First-principles data

ThCu$_{2}$P$_{2}$ in P-3m1, #164, (10-13) surface plane / r2SCAN+rVV10 / γ$_{surf}$ 1.03 J/m2
Rh3AlBi2 in P-62m, (0001) surface / r²SCAN / γ$_{surf}$ 0.69 J/m2
MgGaAlO$_{4}$ in P4$_{1}$22, #91, (110) surface plane / r²SCAN (remark: may be polar) / γ$_{surf}$ 2.29 J/m2
YSbS$_{3}$ in Pnma, #62, (100) surface plane / r²SCAN / γ$_{surf}$ 0.30 J/m2
normal spinel MgIn$_{2}$S$_{4}$, (100) surface plane / r²SCAN / γ$_{surf}$ 0.53 J/m2
BaZn2Sb2 in Pnma, (001) surface / r2SCAN+rVV10 / γ$_{surf}$ 0.66 J/m2
Cs3Bi2V3O12 in C2/c, (010) surface / r²SCAN / γ$_{surf}$ 0.30 J/m2
Gd$_{2}$CuTiO$_{6}$ in P2$_{1}$/m, #11, (121) surface plane / r²SCAN / γ$_{surf}$ 1.13 J/m2
KTlGa$_{2}$Te$_{3}$ in P2/m, #10, (11-1) surface plane / r2SCAN+rVV10 / γ$_{surf}$ 0.38 J/m2
BP in P6$_{3}$mc, #186, (20-21) surface plane / r2SCAN+rVV10 (remark: may be polar) / γ$_{surf}$ 2.47 J/m2
PtS in P42/m, (120) surface / r²SCAN / γ$_{surf}$ 1.09 J/m2
Gd5Zn2As3O5 in P3m1, (01-12) surface / r²SCAN (remark: may be polar) / γ$_{surf}$ 0.87 J/m2
Tl$_{2}$S in P-3m1, #164, (01-12) surface plane / r2SCAN+rVV10 (remark: perhaps lowered by a distortion) / γ$_{surf}$ 0.26 J/m2
ScGe3 in Pm-3m, (211) surface / r²SCAN / γ$_{surf}$ 0.50 J/m2
Hf5ZrN4 in C2/m, (401) surface / r²SCAN / γ$_{surf}$ 2.20 J/m2
Si$_{3}$B$_{4}$O$_{12}$ in C2, #5, (100) surface plane / r2SCAN+rVV10 (remark: perhaps lowered by a distortion) / γ$_{surf}$ 0.93 J/m2
ordered Cs$_{2}$Ga$_{0.5}$Al$_{0.5}$Bi$_{2}$ in Pnma, #62, (001) surface plane / r²SCAN (remark: perhaps lowered by a distortion) / γ$_{surf}$ 0.27 J/m2
wurtzite-derived BeSiN$_{2}$, (110) surface plane / r2SCAN+rVV10 (remark: may be polar) / γ$_{surf}$ 2.97 J/m2
TaB in I4$_{1}$/amd, #141, (112) surface plane / r²SCAN / γ$_{surf}$ 3.22 J/m2
Na$_{4}$Li$_{3}$Se in P4/nmm, #129, (100) surface plane / r²SCAN (remark: perhaps lowered by a distortion) / γ$_{surf}$ 0.26 J/m2
NaCa$_{2}$Lu$_{2}$AsS$_{4}$ in C2/m, #12, (101) surface plane / r²SCAN / γ$_{surf}$ 0.58 J/m2
NiCu4Al5 in C2/m, (10-1) surface, no spin / r²SCAN / γ$_{surf}$ 1.55 J/m2
TiV$_{2}$Cu in P4/nmm, #129, (100) surface plane / r²SCAN / γ$_{surf}$ 2.18 J/m2
MgAl$_{3}$GeN$_{5}$ in Pmn2$_{1}$, #31, (100) surface plane / r²SCAN / γ$_{surf}$ 2.23 J/m2
GaCsSb4(001) surface in Pnma, no. 62 / r²SCAN / γ$_{surf}$ 0.41 J/m2
Gd$_{2}$Ti$_{2}$O$_{7}$ pyrochlore, (111) surface plane / r²SCAN (remark: may be polar) / γ$_{surf}$ 1.38 J/m2
Ba$_{3}$HfTa$_{2}$S$_{9}$ in P6$_{3}$/mmc, #194, (10-10) surface plane / r²SCAN (remark: perhaps lowered by a distortion) / γ$_{surf}$ 0.91 J/m2
MnCo$_{5}$Ge$_{2}$ in P4/mmm, #123, (112) surface plane / r²SCAN / γ$_{surf}$ 1.87 J/m2
MgTiB$_{4}$ in Pmmm, #47, (001) surface plane / r²SCAN / γ$_{surf}$ 2.87 J/m2
BaTe$_{3}$O$_{8}$ in P4$_{2}$/m, #84, (110) surface plane / r2SCAN+rVV10 / γ$_{surf}$ 0.75 J/m2
ordered W$_{0.5}$Mo$_{0.5}$B$_{2}$ in Pmmn, #59, (012) surface plane / r²SCAN / γ$_{surf}$ 3.12 J/m2
ScInO in R-3m, #166, (10-11) surface plane / r²SCAN / γ$_{surf}$ 0.82 J/m2